We ran DFT-r2SCAN on W2O3(PO4)2 (Pnma) and found that its density-of-states mass of conduction electrons is 5.0 m₀, its effective density of states for electrons at room temperature is 2.8e+20 cm⁻³, its energy separation between the two lowest conduction bands is 0.00 eV, its m_h is 7.0 m₀, its DOS effective mass m*_DOS (holes) is 9.4 m₀ and its VB effective density of states at room temperature is 7.2e+20 cm⁻³.
We ran r²SCAN+U+rVV10 on BiMn2I8 (C2/m) and found that its occupation n_6s per Bi atom is 2.0, its Bi 6s-band center vs. VBM (occupied states) is -10.31 eV, its occupation n_6p per Bi atom is 2.3, its occupation n_3d per Mn atom is 5.3, its Mn 3d-band center vs. VBM (occupied states) is -3.68 eV and its occupation n_5p per I atom is 5.3.
We ran DFT-r2SCAN on Ni3OPt (Pm-3m, no. 221) and found that its magnitude of the spin contribution to the platinum magnetic moment in the presence of SOC is 0.18 μ_B and its net μ_spin (SOC) is 1.23 μB per formula unit.
When AgF12P2 (P-1, no. 2) is calculated with r²SCAN+rVV10, the occupation n_4d per Ag atom is 9.3, the Ag 4d-band center vs. VBM (occupied states) is -1.88 eV, the occupation n_3p per P atom is 0.8, the P 3p-band center vs. VBM (occupied states) is -6.02 eV, the occupation n_2p per F atom is 5.5 and the F 2p-band center vs. VBM (occupied states) is -2.93 eV.